{"formula": "Ga2NP", "sg": "P3m1, No. 156", "xc": "GGA-PBEsol", "electronic density of states near the Fermi level (within about 0.2 eV) [states/eV per atom]": 0.085}
{"formula": "MoN", "sg": "P63/mmc, No. 194", "xc": "r²SCAN", "electronic density of states near the Fermi level (within about 0.2 eV) [states/eV per atom]": 0.367}
{"formula": "Fe2NiPd", "sg": "P4/mmm, No. 123", "case": "biaxial ε∥ = +1.5%, (001) plane", "xc": "vdW-DF-C09", "electronic density of states near the Fermi level (within about 0.2 eV) [states/eV per atom]": 0.641, "spin polarization ratio near the Fermi energy [%]": -51.98, "max. atomic spin moment ms [μ_B]": 2.798}
{"formula": "CGe4HfSi4", "sg": "R3m, No. 160", "xc": "rev-vdW-DF2", "electronic density of states near the Fermi level (within about 0.2 eV) [states/eV per atom]": 0.445}